DFT results

Calculations on tetragonal AgBiRuO4 [P4/nmm, tetragonal] with r2SCAN+rVV10 (remark: the magnetic order is undecided) yield a largest atomic moment of 0.22 μB, a magnetisation of 0.08 T, a size of the spin polarisation at Fermi level of 52 % and a lead of parallel spins over the best other order of 0.0 meV per magnetic atom.

Calculations on rhombohedral LuVBi2 [R-3m, rhombohedral] with r2SCAN+rVV10 yield a largest atomic moment of 2.50 μB, a magnetisation of 0.00 T, a size of the spin polarisation at Fermi level of 0.00 % and a lead of parallel spins over the best other order of -15 meV per magnetic atom.